Calculated properties

Task: estimate the rev-vdW-DF2//r²SCAN+rVV10 result for the reaction O-SiMe3* + H → O-SiMe2* + CH4 (ligand's removal by a hydrogen atom; following O-H* + SiMe3(NMe2) → O-SiMe3* + HNMe2; the grafted Si is bonded to one O of the surface) on hydroxylated α-cristobalite SiO2(101) with 4.9 single silanols per nm² (1.63 nm² surface cell) (remark: not checked against measurements).
Answer: reactant adsorption energy (negative if bound) -0.02 eV, energy change on going from the separated reactants to the separated products -0.75 eV, E_rxn with the gaseous product still adsorbed, relative to the separated reactants -0.90 eV and desorption energy of the gaseous product 0.15 eV

Q: What does RPBE//r²SCAN+rVV10 give for the reaction SnCl4(g) + H* → SnCl3* + HCl(g) (exchange with a surface group; the two bonds swap partners) at a surface Si atom that is rebonded to a step on H-terminated Si(001)-(2×1) with rebonded SB steps (4.73 nm² surface cell) (remark: not checked against measurements)?
A: The reactant adsorption energy (negative if bound) is 0.31 eV and the energy change on going from the separated reactants to the separated products is 0.16 eV.